1. SrBeZr2N4 in Cmcm, orthorhombic: DFT-r2SCAN ΔE_f -1.69 eV per atom